Cd on Ga's site in β-Ga2O3 [C2/m] (octahedral Ga site, charge -1, no free-carrier scattering, 1e20 defects/cm³, axes b < c < a) was studied in HSE06 (partly with r2SCAN force constants) + T-matrix and Boltzmann transport (remark: the same calculation in r2SCAN missed its lab check on dopants that give free carriers; the defect's scattering is probably a little low), where its lattice thermal conductivity along the a axis at 300 K equals 10.5 W/m·K, its phonon thermal conductivity in the b direction at 300 K equals 16.6 W/m·K and its κph (⊥ ab, T = 300 K) equals 13.9 W/m·K. A Mo atom occupying a Si lattice site in 4H-SiC (4H polytype, quasi-cubic (k) Si site, charge +1, 1 unpaired electron, no free-carrier scattering, 1e20 defects/cm³, averaged over directions) was studied in r2SCAN + T-matrix and Boltzmann transport (remark: this method missed its lab check on dopants that give free carriers; leaves out scattering by the defect's spin or reorientation; rough, as its electronic state depends on the k-points), where its LTC at 300 K with the defect modelled solely by its mass difference ΔM equals 192 W/m·K. Mn at an interstitial site in corundum (Al2O3) (charge +3, 2 unpaired electrons, no free-carrier scattering, averaged over directions) was studied in HSE06 (partly with r2SCAN force constants) + T-matrix and Boltzmann transport (remark: the same calculation in r2SCAN missed its lab check on dopants that give free carriers; the defect's scattering is probably a little low; leaves out scattering by the defect's spin or reorientation), where its phonon thermal conductivity at 300 K and a defect density of 1 × 10¹⁷ cm⁻³ equals 37.3 W/m·K, its phonon heat conductivity for 1 × 10¹⁸ defects per cubic centimetre at 300 K equals 37.2 W/m·K, its κL at 300 K with 1 × 10¹⁹ defects/cm³ equals 35.7 W/m·K, its lattice contribution to the thermal conductivity at 300 K with 1 × 10²⁰ defects per cm³ equals 27.2 W/m·K and its phonon thermal conductivity at 300 K and a defect density of 1 × 10²¹ cm⁻³ equals 13.5 W/m·K. Within PBEsol (partly with r2SCAN force constants) + T-matrix and Boltzmann transport, Pb on Si's site in β-Si3N4 [P63/m] (neutral, averaged over directions) (remark: the same calculation in r2SCAN missed its lab check; rough, as it's largely extrapolated to long waves; this method makes the pure crystal's conductivity far too high) is found to have a phonon thermal conductivity at 300 K and a defect density of 1 × 10²¹ cm⁻³ of 12.5 W/m·K.